Calculated properties

rev-vdW-DF2//r2SCAN+rVV10 gives the reaction O-H* + Ru(tmm)(CO)3 → O-Ru(CO)3(tmm·H)* (Ru(tmm)(CO)3 = tricarbonyl(trimethylenemethane)ruthenium) at a full inhibitor layer of ethanol (bound by EtOH + OH* → C2H5O* + H2O; 3.4 per nm²) on amorphous MoO3 with 4.1 OH/nm² (model of the native oxide on Mo) (cell footprint 1.46 nm²) (remark: not checked against measurements; from a constrained structure, not a true saddle; one patch of a glass that a learned potential made) a TS energy relative to separated reactants of 0.22 eV, an activation energy from the adsorbed state of 0.79 eV and a ΔETS = ETS(with inhibitor) − ETS(without inhibitor), best site on each surface of 0.04 eV.
rev-vdW-DF2//r2SCAN+rVV10 predicts that the reaction O-H* + Hf(NMe2)4 → O-Hf(NMe2)3* + HNMe2 (Hf(NMe2)4 = tetrakis(dimethylamido)hafnium) at a full inhibitor layer of CF3C2H4SH (bound by CF3C2H4SH + OH* → C3H4SF3* + H2O; 3.3 per nm²) on amorphous HfO2 with 6.7 OH per nm² (1.19 nm² cell) (remark: not checked against measurements; an unconfirmed saddle; one patch of a glass that a learned potential made) has a TS energy relative to separated reactants of 0.04 eV, an activation energy from the adsorbed state of 0.73 eV and a ΔETS = ETS(with inhibitor) − ETS(without inhibitor), best site on each surface of 1.71 eV.
rev-vdW-DF2//r2SCAN+rVV10 predicts that the reaction O-H* + MoO2Cl2 → O-MoO2Cl* + HCl at a full inhibitor layer of octylphosphonic acid (bound by OctPO3H2 + OH* → PC8H18O3* + H2O; 4.1 per nm²), less one molecule per cell, on amorphous SiO2 with 4.1 OH per nm² (1.45 nm² cell) (remark: not checked against measurements; one patch of a glass that a learned potential made; the reference layer relaxed to a lower form; the slab has a lower form; the top may be a constrained point on the way into the layer) has a TS energy relative to separated reactants of -0.13 eV.
r2SCAN+rVV10 predicts that the reaction Ru(tmm)(CO)3 → Ru(tmm)(CO)2* + CO* (Ru(tmm)(CO)3 = tricarbonyl(trimethylenemethane)ruthenium) at a full inhibitor layer of HCOOH (bound by HCOOH → CHO2* + ½ H2; 6.7 per nm²) on bare Cu(111) (1.48 nm² cell) (remark: not checked against measurements; a lower path may exist; from a constrained structure, not a true saddle; the inhibitors move aside, over an unknown barrier) has a TS energy relative to separated reactants of 1.15 eV, an activation energy from the adsorbed state of 1.71 eV and a ΔETS = ETS(with inhibitor) − ETS(without inhibitor), best site on each surface of 1.78 eV.
optB88-vdW//r2SCAN+rVV10 predicts that the reaction [C6H6N]* + WOCl4 → Cl* + [C6H6N]WOCl3 at a full inhibitor layer of aniline (bound by aniline + OH* → C6H6N* + H2O; 4.5 per nm²), less one molecule per cell, on amorphous Al2O3 with 7.2 OH/nm² (cell footprint 1.11 nm²) (remark: not checked against measurements; from a constrained structure, not a true saddle; one patch of a glass that a learned potential made; the slab has a lower form) has a TS energy relative to separated reactants of 0.11 eV and an activation energy from the adsorbed state of 1.02 eV.
optB88-vdW//r2SCAN+rVV10 predicts that the reaction Hf(NMe2)4 → Hf(NMe2)3* + NMe2* (Hf(NMe2)4 = tetrakis(dimethylamido)hafnium) at a full inhibitor layer of butylphosphonic acid (bound by BuPO3H2 → PC4H10O3* + ½ H2; 5.4 per nm²), less one molecule per cell, on bare Co(0001) (1.47 nm² cell) (remark: not checked against measurements; a structure isn't fully relaxed; from a constrained structure, not a true saddle; the inhibitors move aside, over an unknown barrier) has a TS energy relative to separated reactants of 4.48 eV and an activation energy from the adsorbed state of 5.44 eV.
optB88-vdW//r2SCAN+rVV10 gives the reaction MoH2(C5H5)* + H2 → MoH3* + CpH on amorphous Si3N4 with 4.3 NH2 and 4.3 NH per nm², carrying the product of N-H* + MoCp2H2 → N-MoH2(C5H5)* + CpH (cell footprint 1.16 nm²) (remark: not checked against measurements; a lower path may exist; its edge-sharing tetrahedra may be unusually reactive; one patch of a glass that a learned potential made; the slab has a lower form) a TS energy relative to separated reactants of 0.40 eV.
rev-vdW-DF2//r2SCAN+rVV10 gives the reaction MoO2Cl2 → MoO2Cl* + Cl* at a full inhibitor layer of butanethiol (bound by BuSH → C4H9S* + ½ H2; 7.0 per nm²), less one molecule per cell, on clean rhodium (111) surface (cell footprint 0.99 nm²) (remark: not checked against measurements; its electronic state is in doubt; r2SCAN+rVV10's magnetism here may be an artefact; the reference layer relaxed to a lower form) a TS energy relative to separated reactants of 1.22 eV, an activation energy from the adsorbed state of 1.84 eV and an energy of the adsorbed products relative to the separated reactants of 1.23 eV.
rev-vdW-DF2//r2SCAN+rVV10 gives the reaction [C4H9S]* + Al(iBu)3 → iBu* + [C4H9S]Al(iBu)2 (Al(iBu)3 = triisobutylaluminium) at a full inhibitor layer of butanethiol (bound by BuSH → C4H9S* + ½ H2; 5.9 per nm²), less one molecule per cell, on clean molybdenum (110) surface (cell footprint 1.54 nm²) (remark: not checked against measurements; a structure isn't fully relaxed; from a constrained structure, not a true saddle) a TS energy relative to separated reactants of 3.88 eV and an activation energy from the adsorbed state of 4.52 eV.
rev-vdW-DF2//r2SCAN+rVV10 predicts that the reaction [C6H5N]H* + Hf(OiPr)4 → [C6H5N]Hf(OiPr)3* + iPrOH (Hf(OiPr)4 = tetraisopropoxohafnium) at a full inhibitor layer of aniline (bound by aniline → C6H6N* + ½ H2; 2.7 per nm²) on bare W(110) (1.48 nm² cell) (remark: not checked against measurements; an unconfirmed saddle) has a TS energy relative to separated reactants of -0.09 eV and an activation energy from the adsorbed state of 1.08 eV.
rev-vdW-DF2//r2SCAN+rVV10 gives the reaction Ru(tmm)(CO)3 → RuC7H6O3* (in which the surface's O-H bond parts; Ru(tmm)(CO)3 = tricarbonyl(trimethylenemethane)ruthenium) at a full inhibitor layer of (dimethylamino)trimethylsilane (bound by SiMe3(NMe2) + H* → SiC3H9* + C2H7N; 2.8 per nm²), less one molecule per cell, on hydroxylated wz-ZnO(0001) slab with a bridging OH surface density of 5.6 nm⁻² (cell footprint 1.44 nm²) (remark: not checked against measurements; the polar slab has an unscreened field) a TS energy relative to separated reactants of 0.10 eV and an activation energy from the adsorbed state of 0.77 eV.
optB88-vdW//r2SCAN+rVV10 gives the reaction O-H* + Hf(NMe2)4 → O-Hf(NMe2)3* + HNMe2 (Hf(NMe2)4 = tetrakis(dimethylamido)hafnium) at a full inhibitor layer of butylphosphonic acid (bound by BuPO3H2 → PC4H10O3* + H*; 2.8 per nm²), less one molecule per cell, on Co native oxide surface model: wurtzite CoO(0001), 5.7 OH/nm², all bridging (cell footprint 1.40 nm²) (remark: not checked against measurements; from a constrained structure, not a true saddle; the true top may be higher; this method nearly closes the oxide's gap) a TS energy relative to separated reactants of -1.30 eV.
r2SCAN+rVV10 gives the reaction O-[C3H9Si]* + MoO2Cl2 → O-MoOCl2(O[C3H9Si])* at a full inhibitor layer of (dimethylamino)trimethylsilane (bound by SiMe3(NMe2) + H* → SiC3H9* + C2H7N; 2.3 per nm²), less one molecule per cell, on hydroxylated rutile-type SnO2(110) with 4.7 μ1-OH and 4.7 μ2-OH per nm² (cell footprint 1.29 nm²) (remark: not checked against measurements; a structure isn't fully relaxed; from a constrained structure, not a true saddle; sensitive to the slab's thickness) a TS energy relative to separated reactants of 0.84 eV and an activation energy from the adsorbed state of 1.84 eV.
r2SCAN+rVV10 predicts that the reaction ZrCp(NMe2)3 → Zr(C5H5)(NMe2)2* + NMe2* (ZrCp(NMe2)3 = (cyclopentadienyl)tris(dimethylamido)zirconium) at a full inhibitor layer of butanethiol (bound by BuSH → C4H9S* + ½ H2; 5.6 per nm²), less one molecule per cell, on bare TiN(100) (1.78 nm² cell) (remark: not checked against measurements; from a constrained structure, not a true saddle; the inhibitors move aside, over an unknown barrier; the reference layer relaxed to a lower form) has a TS energy relative to separated reactants of 4.77 eV and a ΔETS = ETS(with inhibitor) − ETS(without inhibitor), best site on each surface of 6.41 eV.
r2SCAN+rVV10 predicts that the reaction TiI4 → TiI3* + I* at a full inhibitor layer of aniline (bound by aniline → C6H6N* + ½ H2; 1.9 per nm²) on clean ruthenium (0001) surface (cell footprint 1.57 nm²) (remark: not checked against measurements; from a constrained structure, not a true saddle; other bonds change too; the inhibitors move aside, over an unknown barrier) has a TS energy relative to separated reactants of -4.67 eV.
r2SCAN+rVV10 predicts that the reaction O-H* + HfCp2Cl2 → O-Hf(C5H5)2Cl* + HCl (HfCp2Cl2 = dichlorobis(cyclopentadienyl)hafnium) on disordered RuO2 layer on Ru(0001), with 3.8 OH per nm² (a model of ruthenium's native oxide) (1.57 nm² cell) (remark: this method missed its lab check on barriers; a lower path may exist; one patch of a glass that a learned potential made) has a TS energy relative to separated reactants of -0.75 eV.
HSE06-D3(BJ)//r2SCAN+rVV10 gives the reaction Ru(tmm)(CO)3 → Ru(tmm)(CO)2* + CO (Ru(tmm)(CO)3 = tricarbonyl(trimethylenemethane)ruthenium) at a full inhibitor layer of butanethiol (bound by BuSH + NH2* → C4H9S* + NH3; 3.4 per nm²) on 2×1 reconstruction of Si(100) with one NH2 and one H coadsorbed on each dimer and NH2 at the same end of every dimer in a row (cell footprint 1.18 nm²) (remark: not checked against measurements; a higher saddle may lie on the way) a TS energy relative to separated reactants of 1.94 eV, an activation energy from the adsorbed state of 2.41 eV and a ΔETS = ETS(with inhibitor) − ETS(without inhibitor), best site on each surface of 0.74 eV.
rev-vdW-DF2//r2SCAN+rVV10 predicts that the reaction HfCp(NMe2)3 → C11H22HfN3* + H* (by C-H scission; HfCp(NMe2)3 = (cyclopentadienyl)tris(dimethylamido)hafnium) on clean NiAl(110) surface (cell footprint 0.92 nm²) (remark: r2SCAN+rVV10 missed its lab check on barriers) has a TS energy relative to separated reactants of 0.01 eV.
optB88-vdW//r2SCAN+rVV10 predicts that the reaction Si-H* + RuO4 → Si-(RuO4·H)* on Si0.5Ge0.5(100)-(2×1), with one H on each dimer atom (1.22 nm² cell) (remark: r2SCAN+rVV10 missed its lab check on barriers; one random arrangement of the alloy) has a TS energy relative to separated reactants of -0.47 eV.
rev-vdW-DF2//r2SCAN+rVV10 gives the reaction O-H* + Hf(NMe2)4 → O-Hf(NMe2)3* + HNMe2 (Hf(NMe2)4 = tetrakis(dimethylamido)hafnium) at a full inhibitor layer of aniline (bound by aniline + OH* → C6H6N* + H2O; 3.3 per nm²) on hydroxylated hexagonal La2O3(0001), with 10.0 OH per nm² (1.20 nm² cell) (remark: not checked against measurements; a higher saddle may lie on the way; an unconfirmed saddle; the slab has a lower form; the surface has many forms, and lower ones may exist) a TS energy relative to separated reactants of 1.57 eV, an activation energy from the adsorbed state of 2.23 eV and a ΔETS = ETS(with inhibitor) − ETS(without inhibitor), best site on each surface of 2.85 eV.